Calculated properties

When the band of the antisymmetric C-H stretch of CH3 bonded to C (4 modes per cell) at the reacting site after the step O-H* + O-Hf(NEtMe)3* → (O)2Hf(NEtMe)2* + HNEtMe (earlier: Hf(NEtMe)4 binds at O-H and loses NEtMe as HNEtMe) on a-SiO2 (4.1 OH/nm²) (1.5 nm² surface cell) is calculated with PBEsol (remark: not checked against measurements; one small patch, and a learned potential made the glass; the product may have lower forms), the absolute IR intensity A per cell (E-field perpendicular to the surface) is 18 km/mol.
We ran rev-vdW-DF2 on the band of the P-H stretch of PH2 bonded to Si (2 modes per cell) at the reacting site after the step PH3(g) → PH2* + H* (at the two atoms of one dimer (bare Si and bare Ge)) on silicon (001) (clean, 2x1 reconstruction) (2.4 nm² surface cell) (remark: not checked against measurements; the product may have lower forms) and found that its absolute IR intensity A per cell (E-field perpendicular to the surface) is 3.0 km/mol.